1. ZrAlNb2C3 in Cm: RPA@r2SCAN Zr2Nb2C3–Al2Nb2C3 mixing energy (C2/m endmembers as reference) 39.53 meV/atom